First-principles data

In3GaAs3Sb in P4/mmm, No. 123 was studied in r2SCAN+rVV10, where its volume equals 23.3 Å³ per atom.

Within DFT-HSE06, Ca2MnBiO6 in C2/m, No. 12 (-2.4% [010] uniaxial strain, lateral dimensions fixed) is found to have a magnetic moment of 0.36 μB per atom.

Fe2PdPtTe8 in C2/m, No. 12 was studied in DFT-PBEsol, where its longest distance from Te to its first shell of neighbours equals 2.735 Å.

Within DFT (LDA), ReZrSe4 in Cmmm, No. 65 (in the unit cell of ReTiSe4) is found to have a density of states within about 0.2 eV of the Fermi level of 0.901 states/eV per atom.

TiSnPtS6 in R3, No. 146 ((0001) plane strained biaxially by -1%) was studied in DFT (LDA), where its electron effective mass equals 1.07 electron masses.

V2CrP6 in P6/mmm, No. 191 was studied in DFT-PBEsol, where its formation energy equals 0.19 eV per atom.

Within rVV10, C8H8O2S2 in P-1, No. 2 is found to have a calculated band gap of 1.10 eV.

TiPt5P in P4/mmm, No. 123 ((001) plane strained biaxially by +3%) was studied in DFT (LDA), where its density of states within about 0.2 eV of the Fermi level equals 0.698 states/eV per atom.

Within mBEEF, Ag3POS3 in Cm, No. 8 is found to have a hole mass (harmonic mean over directions) of 0.783 m_e.

MnAu8Cu2 in C2/m, No. 12 ((100) biaxial strain, ε_∥ = +1.5%, ε_⊥ = 0) was studied in DFT-HSE06, where its calculated band gap equals 0.00 eV.

Within DFT-PBEsol, Mg2CuAlTe4 in I-42m is found to have an elastic constant C13 of 38.14 GPa, an elastic constant C33 of 62.59 GPa, an elastic constant C44 of 19.91 GPa, a Poisson's ratio (Hill average) of 0.341, a longitudinal speed of sound in a polycrystal of 3.856 km/s and a transverse speed of sound in a polycrystal of 1.895 km/s.

RuCuAl in Imma, No. 74 (uniaxial [001] strain of +1%) was studied in DFT-PBEsol, where its density of states within about 0.2 eV of the Fermi level equals 0.841 states/eV per atom, its spin polarisation near the Fermi level equals -16.43 %, its largest spin moment on one atom equals 0.456 μB, its energy relative to the unstrained cell equals 0.928 meV/atom and its uniaxial stress, positive in tension equals 2.480 GPa.

rhombohedral perovskite BiAlO3 ((10-10) plane strained biaxially by -1%) was studied in evGW0@PBEsol, where its calculated smallest direct gap equals 3.949 eV.

Within DFT-HSE06, TaCo2 in Fd-3m, No. 227 ((001) biaxial strain, ε_∥ = +1.5%, ε_⊥ = 0) is found to have a calculated band gap of 0.00 eV.

Within DFT-PBEsol, MnNi3 in P63/mmc, No. 194 is found to have a spin polarisation near the Fermi level of 9.40 %, a shear modulus (Hill average) of 96.20 GPa, a Young's modulus (Hill average) of 248.1 GPa, an elastic constant C11 of 339.6 GPa, an elastic constant C12 of 144.6 GPa and an elastic constant C13 of 102.2 GPa.

Within DFT-PBEsol, TiAu2 in P6/mmm, No. 191 is found to have a formation energy of -0.35 eV per atom.

Within revPBE0, Ca2LaScCu2Se6 in Pm, No. 6 is found to have a calculated smallest direct gap of 2.099 eV.

PbZrSi2O7 in C2, No. 5 (in the unit cell of CaZrSi2O7) was studied in DFT-HSE06 (remark: doubtful), where its hole mass (harmonic mean over directions) equals 1.747 m_e.

AlB2-type VB2 in P6/mmm (-0.8% biaxial strain in the (0001) plane) was studied in DFT (LDA), where its lowest optical phonon at the zone centre (negative if imaginary) equals 502.1 cm⁻¹.

Within BEEF-vdW, Hf2V3Fe in R-3m, No. 166 is found to have a density of states within about 0.2 eV of the Fermi level of 0.977 states/eV per atom.

Within DFT-r2SCAN, Sc3As2S in P-3m1 is found to have a density of states within about 0.2 eV of the Fermi level of 0.299 states/eV per atom, a shear modulus (Hill average) of 64.82 GPa, a Young's modulus (Hill average) of 158.0 GPa, an elastic constant C11 of 175.2 GPa, an elastic constant C12 of 47.39 GPa and an elastic constant C13 of 59.19 GPa.

Within mBJ, Ga5AlP2Sb4 in C2, No. 5 ((001) plane strained biaxially by -2.4%) is found to have a calculated band gap of 1.24 eV.

UCoAl4 in P-62m was studied in DFT (LDA), where its magnetic moment equals 0.21 μB per atom.

Within DFT-PBEsol, chalcopyrite CuAlSe2 in I-42d (+3% biaxial strain in the (100) plane, other dimensions held) is found to have a hole mass (harmonic mean over directions) of 0.290 m_e, an energy relative to the unstrained cell of 17.55 meV/atom and a mean in-plane stress, positive in tension of 4.164 GPa.